Calculated properties

| Formula | Case | Theory | Remark | Result |
|---|---|---|---|---|
| reduced-density amorphous InGaZnO4 (ρ = 5.53 g cm⁻³) | Ga atom (bonded to 4 O; 3.94 Å from the defect) at interstitial H (charge -1; as a hydroxyl; nearest metals Zn at 2.6 Å, In at 2.8 Å, Ga at 2.9 Å, Ga at 2.9 Å and In at 3.1 Å) | LAK on r2SCAN geometries | such values missed their lab check; a learned potential made the glass; it may ionize in a larger cell; metals trap two of the electrons, and in HSE06 such forms are almost never as stable as charge +1 | ⁷¹Ga quadrupole coupling constant (C_Q) -10.6 MHz |
| glassy Ga2O3 | Ga atom (bonded to 4 O and 1 H; to 5 O without the defect; 1.82 Å from the defect) at an O vacancy holding two H (charge +2; as one H on metal and a hydroxyl; the missing O was bonded to 3 Ga; nearest metals Ga at 1.8 Å, Ga at 1.9 Å, Ga at 2.4 Å, Ga at 3.1 Å and Ga at 3.5 Å) | LAK on r2SCAN geometries | such values missed their lab check; a learned potential made the glass | ⁷¹Ga quadrupole coupling constant (C_Q) 32.5 MHz |
| amorphous multicomponent oxide with In, Ga and Zn cations in a mole ratio of 1:3:6 | Ga atom (bonded to 4 O at 1.80 to 1.87 Å) (the 3rd highest in coupling of 4 such), pristine, quenched model 3 | r2SCAN meta-GGA | such values missed their lab check; a learned potential made the glass; the sign means little, as η is near 1 | ⁷¹Ga quadrupole coupling constant (C_Q) 12.5 MHz; ηQ 0.93 |
| amorphous multicomponent oxide with In, Ga and Zn cations in a mole ratio of 1:3:2 | Ga atom (bonded to 4 O; 3.87 Å from the defect) at interstitial H (charge -1; as H on metal; nearest metals Ga at 1.6 Å, Ga at 2.4 Å, Zn at 2.4 Å, Ga at 2.8 Å and Zn at 2.9 Å) | LAK on r2SCAN geometries | such values missed their lab check; a learned potential made the glass; usually not the lowest form at this charge; includes a lasting rearrangement of the glass | ⁷¹Ga quadrupole coupling constant (C_Q) 15.6 MHz |
| amorphous In-Ga-O with In:Ga = 3:1 | Ga atom (bonded to 4 O; 3.84 Å from the defect) at an O vacancy holding one H (charge +1; as H on metal; the missing O was bonded to 4 In; nearest metals In at 2.1 Å, In at 2.2 Å, In at 2.3 Å, In at 3.0 Å and Ga at 3.3 Å) | LAK on r2SCAN geometries | such values missed their lab check; a learned potential made the glass; the sign means little, as η is near 1 | ⁷¹Ga quadrupole coupling constant (C_Q) 18.3 MHz |
| amorphous In-Ga-O with In:Ga = 1:5 | Ga atom (bonded to 4 O; 3.65 Å from the defect) at interstitial H (charge +1; as a hydroxyl; nearest metals Ga at 2.4 Å, Ga at 2.6 Å, In at 2.7 Å, Ga at 2.9 Å and Ga at 3.6 Å) | HSE06 on r2SCAN geometries | such values missed their lab check; a learned potential made the glass | ⁷¹Ga quadrupole coupling constant (C_Q) 18.1 MHz |
| amorphous multicomponent oxide with In, Ga and Zn cations in a mole ratio of 1:1:2 | Ga atom (neighbours O at 1.85, 1.86 and 1.88 Å; H at 1.70 Å; nearest metal Ga at 3.14 Å; 1.7 Å from the defect) at an O vacancy holding one H (charge +1; as H on metal; the missing O was bonded to 2 Ga and 1 Zn; nearest metals Ga at 1.8 Å, Ga at 2.1 Å, Ga at 3.2 Å, Zn at 3.4 Å and Zn at 3.4 Å) | r2SCAN meta-GGA | such values missed their lab check; a learned potential made the glass; includes a lasting rearrangement of the glass | ⁷¹Ga quadrupole coupling constant (C_Q) 16.2 MHz; ηQ 0.65 |
| amorphous multicomponent oxide with In, Ga and Zn cations in a mole ratio of 2:2:1 | Ga atom (bonded to 5 O at 1.84 to 2.13 Å), pristine, quenched model 5 | r2SCAN with semicore states | such values missed their lab check; a learned potential made the glass | ⁷¹Ga quadrupole coupling constant (C_Q) 8.7 MHz |